DFT results

DFT-HSE06 gives the gallium-nitrogen pair (GaZr–NO) in monoclinic ZrO₂ (charge -1, spin 1/2, on the O site with 3 Zr at a mean 2.09 Å, about C1 symmetry, nucleus: Zr with 6 O at 2.05 to 2.30 Å and 1 N at 2.21 Å, 2.21 Å from the atom with the most spin) (remark: this charge is never the stable one) a ⁹¹Zr nuclear quadrupole coupling constant (NQCC) of -24.8 MHz, a quadrupolar asymmetry parameter ηQ of 0.70, a Voronoi atomic spin population ρ of -0.008 electrons, a l = 0 projected spin population in the atom's PAW sphere of -0.003 electrons, a d-projected spin magnetization within the atom's PAW sphere of -0.009 electrons and a f-projected spin magnetization within the atom's PAW sphere of 0.001 electrons.

DFT-HSE06 predicts that the lanthanum-vacancy pair (LaHf–VO) in ordered Hf₀.₅Zr₀.₅O₂ (space group Pc, No. 7) (polar orthorhombic phase, Hf and Zr in alternate (001) planes, charge -2, spin 1/2, on the O site with 2 Hf and 1 Zr at a mean 2.11 Å, about C1 symmetry, nucleus: Zr with 6 O at 2.05 to 2.38 Å, 5.06 Å from the atom with the most spin) (remark: not checked against measurements) has a ⁹¹Zr nuclear quadrupole coupling constant (NQCC) of -36.6 MHz and a quadrupolar asymmetry parameter ηQ of 0.70.

DFT-HSE06 gives the lanthanum-vacancy pair (LaZr–VO) in zircon-type ZrSiO₄ (charge -2, spin 1/2, about Cs symmetry, nucleus: Zr with 7 O at 2.13 to 2.32 Å, with the most spin) (remark: not checked against measurements) a ⁹¹Zr nuclear quadrupole coupling constant (NQCC) of 23.2 MHz and a quadrupolar asymmetry parameter ηQ of 0.26.